DFT results

With r²SCAN+D3(BJ), we obtain for InGa5Se2S4 (space group Cm) a volume of 23 Å³ per atom.

With HSE, we obtain for substitutional Cl on the S site (3-fold site) in Chevrel-phase Mo3S4 (substituted fraction x = 1/16) a calculated widest gap near the Fermi level of 0.755 eV and a calculated gap between filled and empty levels of 0.000 eV. When undoped Mo3S4 (Mo6PbS8 type, R-3) is measured, the band gap is 0 eV (a metal, no gap).

Calculations on a (110) slab of MgIrCoAl (space group F-43m) (4.2 Å thick film) with GGA-PBEsol yield a magnetic moment of 0.4 μB per atom.

Calculations on a (101) slab of VMo (space group P4/nmm) (10.9 Å thick film) with DFT-LDA yield a density of states within about 0.2 eV of the Fermi level of 0.978 states/eV per atom.

Calculations on InAlGa3Sb5 (space group Cm) with GW (G₀W₀@r²SCAN) yield an onset of strong absorption (10 per μm) of 2.098 eV, a reflectance at 589 nm of 39.80 %, a refractive index at 589 nm of 4.362, a refractive index at 193 nm of 0.994 and an extinction coefficient at 193 nm of 2.582.

With HSE, we obtain for a (010) slab of FeCr2Se4 (space group C2/m) (7.2 Å thick film) (remark: doubtful) an electron affinity of 5.1 eV.

With GGA-PBEsol, we obtain for a (010) slab of Ag2HgGeS3Se (space group Cm) (11.9 Å thick film) a calculated smallest direct gap of 0.927 eV.

With GGA-PBEsol, we obtain for a (10-10) slab of Sc4Rh2AuCu (space group R-3m) (5.3 Å thick film) a surface energy of 1.6 J/m².